According to DD-r2SCAN, a vacancy on the N sublattice (V_N) in wurtzite AlN (space group P63mc) (charge-state-specific ground-state geometry) (remark: the spin is unsure; not checked against measurements) has a relaxation volume (charge state -1, electron reservoir at the VBM) of 1.4 Å^3, an Ω_rel for q = -1 with EF at the conduction-band minimum of -5.6 Å^3, a biaxial strain coefficient of the formation energy ((001) plane, tensile strain positive) in charge state -1, Fermi energy at the valence-band maximum of -85 meV/%, a minimum ∂E_form/∂ε over orientations, uniaxial tension along [100] with lateral relaxation, charge state -1, Fermi level at Ev of -58 meV/% and a formation energy change per unit tensile strain under [100] uniaxial stress, highest value over orientations, q = -1, EF at the valence band maximum of 25 meV/%. At the DFT-r2SCAN level, O at a vacancy trap on the Au sublattice of AuAl2 (space group Fm-3m) (O adjacent to 3 Al) (remark: rough, from a coarse k-mesh) shows an Ω_rel of -5.3 Å^3. At the r2SCAN (VASP) level, Pb_Si at the (111) CTB in Si (space group Fd-3m) (q = 0) shows a relaxation volume at a bulk-like site far from the fault plane of 14.2 Å^3. At the DFT-r2SCAN level, Rh on C's site in C (space group Fd-3m) (in its lowest form at each charge) (remark: the spin is unsure) shows a relaxation volume (charge state -1, electron reservoir at the VBM) of 13.1 Å^3, an Ω_rel for q = -1 with EF at the conduction-band minimum of 12.2 Å^3, a min. slope of formation energy vs. (001) biaxial tensile strain across orientational variants of the defect, q = -1, EF = VBM of -792 meV/%, a max. slope of formation energy vs. (001) biaxial tensile strain across orientational variants of the defect, q = -1, EF = VBM of -589 meV/%, a minimum ∂E_form/∂ε over orientations, uniaxial tension along [110] with lateral relaxation, charge state -1, Fermi level at Ev of -547 meV/% and a formation energy change per unit tensile strain under [110] uniaxial stress, highest value over orientations, q = -1, EF at the valence band maximum of -234 meV/%.